DFT results

- orthorhombic Hg2ZnO3 in Cmc21: r²SCAN lattice constant a 10.63 Å, unit-cell edge length b 6.262 Å, c-axis length 5.545 Å